HSE06 on r²SCAN geometries predicts that an O atom (bonded to 3 In and 1 Zn at 2.01 to 2.18 Å) in amorphous InGaZnO4 (cooled at 3 K/ps) (defect-free, quenched sample 1) (remark: such values missed their lab check; a learned potential made the glass) has a quadrupole coupling C_Q of ¹⁷O of -2.37 MHz.